Calculated properties

We ran DFT (PBEsol) on intermetallic Fe₂Pt₅Ni₃ [P4/mmm] and found that its S-wave velocity of the polycrystalline material is 2.543 km s⁻¹ and its Debye temperature from elastic constants is 359.4 K.
We ran r2SCAN meta-GGA on Mg3Lu2ScN3O3 [C2/m] and found that its S-wave velocity of the polycrystalline material is 4.506 km s⁻¹ and its Debye temperature from elastic constants is 656.7 K.
When Al₃GaTeSeS₂ [Pm] is calculated with DFT (PBEsol), the S-wave velocity of the polycrystalline material is 2.015 km s⁻¹ and the Debye temperature from elastic constants is 227.8 K.
We ran PET-OMAD-S (machine-learned potential) on titanium rhodium tin germanide (Ti₃Rh₆SnGe₂) [Immm] and found that its S-wave velocity of the polycrystalline material is 2.796 km s⁻¹ and its Debye temperature from elastic constants is 384.2 K.
When NbBC [P-6m2] is calculated with DFT (PBEsol), the S-wave velocity of the polycrystalline material is 4.830 km s⁻¹ and the Debye temperature from elastic constants is 767.5 K.
We ran MACE-MPA-0+D3(BJ) (machine-learned potential) on Mg₂AgAuIn₂Te₆ [P1] and found that its S-wave velocity of the polycrystalline material is 1.383 km s⁻¹ and its Debye temperature from elastic constants is 144.8 K.
When intermetallic MoIr₅RhGa [Pmmm] is calculated with PET-MAD-S 1.6 (machine-learned potential), the S-wave velocity of the polycrystalline material is 2.873 km s⁻¹ and the Debye temperature from elastic constants is 392.6 K.
When magnesium mercury sulfide (MgHgS₂) [Pna2₁] is calculated with DFT (PBEsol), the S-wave velocity of the polycrystalline material is 1.806 km s⁻¹ and the Debye temperature from elastic constants is 210.5 K.
When Ga₅PAs₃Sb [Imm2] is calculated with DFT (PBEsol), the S-wave velocity of the polycrystalline material is 2.823 km s⁻¹ and the Debye temperature from elastic constants is 326.9 K.
We ran PET-OMat-S (machine-learned potential) on Ba3NiRu2Ir3Sb5As [P1] and found that its S-wave velocity of the polycrystalline material is 1.631 km s⁻¹ and its Debye temperature from elastic constants is 187.0 K.
We ran MACE-MPA-0 (machine-learned potential) on Cd4Mg3ZnO8 [P1] and found that its S-wave velocity of the polycrystalline material is 2.413 km s⁻¹ and its Debye temperature from elastic constants is 332.3 K.
We ran SOGGA on Pt₄Ag₂Se₃S₃ [P3m1] and found that its S-wave velocity of the polycrystalline material is 1.562 km s⁻¹ and its Debye temperature from elastic constants is 197.5 K.